DFT results

Mn3Ni2Ga7 (C2/c) | PBE | volume per atom 15.2 Å3/atom